First-principles data

Ba on Hf's site next to a vacancy of O in monoclinic HfO2 (P21/c) (on the O site with 3 Hf neighbours at a mean 2.08 Å, net spin 0 μB at charge +2 and 1 μB at charge +1) was studied in DD-r2SCAN (remark: one charge is never the lowest (negative U); one vibration describes it poorly; the carrier changes its orbital on the way; the host also self-traps holes; such barriers missed their lab check, and real ones can be far lower), where its classical capture barrier from the configuration-coordinate curves (hole capture at charge +1) equals 0.42 eV.

Within DD-r2SCAN, Co on Ti's site in rutile TiO2 (P42/mnm) (net spin 1 μB at charge 0 and 2 μB at charge -1, in a metastable form at charge -1) (remark: the same atoms are lower as another defect; a lower electronic state was found; depends on the cell's size; from an extrapolated curve; such barriers missed their lab check, and real ones can be far lower) is found to have a classical capture barrier from the configuration-coordinate curves (electron capture at charge 0) of 0.65 eV.

The Li-Li pair (Li_Zn–Li_Zn) in Ga1 In1 O4 Zn1 (P2/m, #10) (ordered cations, spin moment of 0 μB in the 0 charge state and 1 μB in the -1 charge state, with the -1 state in a metastable geometry) was studied in DD-r2SCAN (remark: one vibration describes it poorly; from an extrapolated curve; such barriers missed their lab check, and real ones can be far lower), where its classical capture barrier from the configuration-coordinate curves (electron capture at charge 0) equals 0.39 eV.

A Fe atom occupying a Si lattice site in 3C-SiC (F-43m, #216) (total magnetic moment 2 μB for q = +2 and 1 μB for q = +1) was studied in HISS (remark: the spin is unsure; such barriers missed their lab check, and real ones can be far lower), where its classical capture barrier from the configuration-coordinate curves (hole capture at charge +1) equals 0.00 eV and its Marcus capture barrier (hole capture at charge +1) equals 0.00 eV.

Within HISS, a S atom occupying an O lattice site in wurtzite ZnO (total magnetic moment 0 μB for q = +2 and 1 μB for q = +1) (remark: one charge is never the lowest (negative U); one vibration describes it poorly; from an extrapolated curve; such barriers missed their lab check, and real ones can be far lower) is found to have a classical capture barrier from the configuration-coordinate curves (electron capture at charge +2) of 0.07 eV, a Marcus capture barrier (electron capture at charge +2) of 0.00 eV and a Marcus capture barrier (hole capture at charge +1) of 0.37 eV.

The vacancy-O pair (V_Ga–O_As) in zincblende GaAs (total magnetic moment 2 μB for q = 0 and 1 μB for q = -1) was studied in HSE06 (remark: from an extrapolated curve; such barriers missed their lab check, and real ones can be far lower), where its classical capture barrier from the configuration-coordinate curves (electron capture at charge 0) equals 0.91 eV, its Marcus capture barrier (electron capture at charge 0) equals 1.13 eV, its classical capture barrier from the configuration-coordinate curves (hole capture at charge -1) equals 0.00 eV and its Marcus capture barrier (hole capture at charge -1) equals 0.00 eV.

Ga on Si's site next to Ga on Si's site in diamond cubic Si (Fd-3m) (net spin 0 μB at charge 0 and 1 μB at charge -1) was studied in HSE06 (remark: from an extrapolated curve; such barriers missed their lab check, and real ones can be far lower), where its classical capture barrier from the configuration-coordinate curves (electron capture at charge 0) equals 0.04 eV and its classical capture barrier from the configuration-coordinate curves (hole capture at charge -1) equals 0.23 eV.

Within HSE06, a N atom occupying an O lattice site in cuprite Cu2O (total magnetic moment 1 μB for q = 0 and 0 μB for q = -1) (remark: from an extrapolated curve; such barriers missed their lab check, and real ones can be far lower) is found to have a classical capture barrier from the configuration-coordinate curves (hole capture at charge -1) of 1.14 eV.

Within HISS, the vacancy-Hf pair (V_Ga–Hf_Ga) in monoclinic Ga2O3 (4-fold O-coordinated Ga site (mean distance 1.84 Å) and 4-fold O-coordinated Ga site (mean distance 1.84 Å), total magnetic moment 2 μB for q = +2 and 1 μB for q = +1) (remark: one charge is never the lowest (negative U); the pair isn't bound at some charges; the carrier changes its orbital on the way; one vibration describes it poorly; such barriers missed their lab check, and real ones can be far lower) is found to have a classical capture barrier from the configuration-coordinate curves (electron capture at charge +2) of 0.12 eV and a Marcus capture barrier (electron capture at charge +2) of 0.20 eV.

B on Al's site next to interstitial H in wurtzite AlN (P63mc) (net spin 0 μB at charge +1 and 1 μB at charge 0) was studied in DD-r2SCAN (remark: one charge is never the lowest (negative U); such barriers missed their lab check, and real ones can be far lower), where its classical capture barrier from the configuration-coordinate curves (electron capture at charge +1) equals 0.58 eV, its Marcus capture barrier (electron capture at charge +1) equals 0.10 eV and its classical capture barrier from the configuration-coordinate curves (hole capture at charge 0) equals 2.39 eV.

N on O's site next to a vacancy of O in α-Al2O3 (R-3c) (net spin 1 μB at charge +2 and 0 μB at charge +1, in a metastable form at charge +1) was studied in HISS (remark: such barriers missed their lab check, and real ones can be far lower), where its classical capture barrier from the configuration-coordinate curves (hole capture at charge +1) equals 0.18 eV and its Marcus capture barrier (hole capture at charge +1) equals 0.15 eV.

Cr on B's site in cubic BAs (F-43m) (net spin 2 μB at charge +1 and 3 μB at charge 0) was studied in HISS (remark: may be a broken-symmetry spin state; from an extrapolated curve; such barriers missed their lab check, and real ones can be far lower), where its classical capture barrier from the configuration-coordinate curves (hole capture at charge 0) equals 0.02 eV.

The H-Sc pair (H_i–Sc_Hf) in ordered Hf0.5Zr0.5O2 (Pc, #7) (total magnetic moment 0 μB for q = 0 and 1 μB for q = -1) was studied in HSE06 (remark: one charge is never the lowest (negative U); from an extrapolated curve; such barriers missed their lab check, and real ones can be far lower), where its classical capture barrier from the configuration-coordinate curves (electron capture at charge 0) equals 0.14 eV and its Marcus capture barrier (electron capture at charge 0) equals 0.16 eV.

The O-B pair (O_N–B_Si) in beta-Si3N4 (P6_3/m, #176) (N site in a shell of 3 Si, mean radius 1.74 Å, charge states -1 and -2 with net moments of 1 μB and 0 μB respectively, the -1 state being metastable) was studied in r2SCAN (remark: one charge is never the lowest (negative U); the pair isn't bound at some charges; from an extrapolated curve; such barriers missed their lab check, and real ones can be far lower), where its classical capture barrier from the configuration-coordinate curves (hole capture at charge -2) equals 0.76 eV.

Within DD-r2SCAN, a vacancy of Ga in wurtzite GaN (P63mc) (net spin 0 μB at charge +1 and 1 μB at charge 0, in a metastable form at charge 0) (remark: the spin is unsure; may be a broken-symmetry spin state; the carrier's state changes on the way, so the curve is extrapolated; the carrier changes its orbital on the way; from an extrapolated curve; such barriers missed their lab check, and real ones can be far lower) is found to have a classical capture barrier from the configuration-coordinate curves (electron capture at charge +1) of 1.89 eV.

Within HISS, a Ni atom occupying an Y lattice site in cubic Y2O3 (Ia-3, #206) (Y site surrounded by 6 O atoms averaging 2.28 Å away, m_tot(q = 0) = 1 μB, m_tot(q = -1) = 2 μB) (remark: the host also self-traps holes; from an extrapolated curve; such barriers missed their lab check, and real ones can be far lower) is found to have a classical capture barrier from the configuration-coordinate curves (hole capture at charge -1) of 0.06 eV.

Within DD-r2SCAN, a Pd atom occupying a Zr lattice site in m-ZrO2 (total spin moment of 1 μB in the -1 charge state and 0 μB in the -2 charge state, with a metastable structure in the -2 charge state) (remark: a lower electronic state was found; such barriers missed their lab check, and real ones can be far lower) is found to have a classical capture barrier from the configuration-coordinate curves (electron capture at charge -1) of 0.47 eV and a Marcus capture barrier (electron capture at charge -1) of 0.42 eV.

Within DD-r2SCAN, N on C's site next to a vacancy of C in C (Fd-3m) (net spin 2 μB at charge -1 and 1 μB at charge -2) (remark: from an extrapolated curve; such barriers missed their lab check, and real ones can be far lower) is found to have a classical capture barrier from the configuration-coordinate curves (electron capture at charge -1) of 0.32 eV.

Within DD-r2SCAN, a missing S atom in zincblende ZnS (total magnetic moment 0 μB for q = 0 and 1 μB for q = -1) (remark: from an extrapolated curve; such barriers missed their lab check, and real ones can be far lower) is found to have a classical capture barrier from the configuration-coordinate curves (electron capture at charge 0) of 0.01 eV, a Marcus capture barrier (electron capture at charge 0) of 0.01 eV and a Marcus capture barrier (hole capture at charge -1) of 1.71 eV.

The C-Al pair (C_Si–Al_Si) in quartz (SiO2) (P3_221, #154) (total magnetic moment 1 μB for q = 0 and 0 μB for q = -1) was studied in DD-r2SCAN (remark: the carrier changes its orbital on the way; one vibration describes it poorly; from an extrapolated curve; such barriers missed their lab check, and real ones can be far lower), where its classical capture barrier from the configuration-coordinate curves (hole capture at charge -1) equals 0.38 eV.

A Tc atom occupying a Sn lattice site in rutile SnO2 (total magnetic moment 2 μB for q = +1 and 3 μB for q = 0) was studied in r2SCAN (remark: such barriers missed their lab check, and real ones can be far lower), where its classical capture barrier from the configuration-coordinate curves (electron capture at charge +1) equals 0.00 eV, its Marcus capture barrier (electron capture at charge +1) equals 0.00 eV, its classical capture barrier from the configuration-coordinate curves (hole capture at charge 0) equals 0.02 eV and its Marcus capture barrier (hole capture at charge 0) equals 0.02 eV.

Within HSE06, a Ni atom occupying a Ge lattice site in rutile GeO2 (P4_2/mnm, #136) (total magnetic moment 0 μB for q = 0 and 1 μB for q = -1) (remark: from an extrapolated curve; such barriers missed their lab check, and real ones can be far lower) is found to have a classical capture barrier from the configuration-coordinate curves (electron capture at charge 0) of 0.61 eV.

Within DD-r2SCAN, a Co atom occupying a Ti lattice site in tetragonal SrTiO3 (total spin moment of 3 μB in the 0 charge state and 4 μB in the -1 charge state, with a metastable structure in the 0 charge state) (remark: depends on the cell's size; may include a distortion of the host itself; such barriers missed their lab check, and real ones can be far lower) is found to have a classical capture barrier from the configuration-coordinate curves (electron capture at charge 0) of 0.67 eV.

Within DD-r2SCAN, a vacancy of O in rhombohedral LaAlO3 (R-3c) (net spin 1 μB at charge +1 and 0 μB at charge 0) (remark: such barriers missed their lab check, and real ones can be far lower) is found to have a classical capture barrier from the configuration-coordinate curves (electron capture at charge +1) of 0.15 eV and a Marcus capture barrier (electron capture at charge +1) of 0.12 eV.